Computed values

| Crystal | Symmetry | System | Theory | Result |
|---|---|---|---|---|
| InGaSeTe | P-6m2 | (0001)-plane biaxial strain: +0.5% | PET-OMat-S+D3(BJ) (machine-learned potential) | energy relative to the unstrained cell 0.379 meV/atom; mean in-plane stress, positive in tension 0.395 GPa |
| TaSbO5 | Pm | (001)-plane biaxial strain: -1.5% | DFT (PBEsol) | energy relative to the unstrained cell 8.151 meV/atom; mean in-plane stress, positive in tension -5.865 GPa |
| beta-quartz SiO2 | - | (10-10)-plane biaxial strain: +2% | rigid-ion Morse (force field) | energy relative to the unstrained cell 7.282 meV/atom; mean in-plane stress, positive in tension 4.176 GPa |
| PtPdGeSi | P21/m | (001)-plane biaxial strain: +1% | PET-OMat-S (machine-learned potential) | energy relative to the unstrained cell 1.879 meV/atom; mean in-plane stress, positive in tension 1.867 GPa |
| Ag2PbO2 | C2/c | -3% uniaxial strain along [100] | DFT (PBE) | energy relative to the unstrained cell 2.109 meV/atom; uniaxial stress, positive in tension -1.121 GPa |
| zinc-blende ZnSe | - | uniaxial strain ε = +2% along [111] | MACE-MPA-0 (machine-learned potential) | energy relative to the unstrained cell 2.709 meV/atom; uniaxial stress, positive in tension 1.832 GPa |
| AgNi | P4/mmm | +2.4% [001] uniaxial strain, lateral dimensions fixed | EAM (force field) | energy relative to the unstrained cell 3.794 meV/atom; uniaxial stress, positive in tension 3.454 GPa |
| PtPd2NiSi4 | Pm | +1.5% uniaxial strain along [010] | MACE-MPA-0 (machine-learned potential) | energy relative to the unstrained cell 0.765 meV/atom; uniaxial stress, positive in tension 1.148 GPa |